Within HSE06, an interstitial gold atom (Au$_{i}$) in Si (charge 0, spin 1/2, about Td symmetry, nucleus: Si with 4 Si at 2.34 to 2.44 Å and 1 Au at 2.49 Å, 2.49 Å from the atom with the most spin, mean of 4 alike) (remark: this charge is never the stable one; probably depends on the cell's size) is found to have a net spin on the atom (in its Voronoi cell) of 0.022 electrons, a net s spin on the atom (in its PAW sphere) of 0.005 electrons, a net p spin on the atom (in its PAW sphere) of -0.002 electrons and a net d spin on the atom (in its PAW sphere) of 0.006 electrons.
Within HSE06, zinc on the silicon site (Zn$_{Si}$) in 4H-CSi (4H polytype, charge +1, spin 3/2, on the hexagonal site of Si, about C3v symmetry, nucleus: Si with 4 C at 1.87 to 1.89 Å, 1.87 Å from the atom with the most spin, mean of 3 alike) is found to have a net spin on the atom (in its Voronoi cell) of 0.007 electrons, a net s spin on the atom (in its PAW sphere) of -0.002 electrons, a net p spin on the atom (in its PAW sphere) of -0.002 electrons and a net d spin on the atom (in its PAW sphere) of 0.009 electrons.
Within r²SCAN on HSE06 geometries, a silicon–oxygen divacancy (Vac$_{Si}$–Vac$_{O}$) in sinoite (N$_2$OSi$_2$) (charge -3, spin 1/2, about C1 symmetry, nucleus: Si with 3 N at 1.74 to 1.76 Å, with the most spin) is found to have a net spin on the atom (in its Voronoi cell) of 0.677 electrons.
Within r²SCAN on HSE06 geometries, a vacancy of Hf in monoclinic HfO2 (P21/c) (charge -3, spin 1/2, about C1 symmetry, nucleus: Hf with 7 O at 2.03 to 2.28 Å, 2.05 Å from the atom with the most spin) (remark: this charge is never the stable one) is found to have a net spin on the atom (in its Voronoi cell) of -0.013 electrons.